Calculated properties

crystal	case	method	remark	ETS relative to the gas-phase reactant [eV]
the reaction HCOOH* → COOH* + H* on Mo(110) precovered with 2.3 (EtCp) per nm²	1.75 nm² cell	RPBE//rev-vdW-DF2	the barrier may be far too high, as the path may not begin at the reactant's lowest pose; any barrier to entering the layer is left out	0.26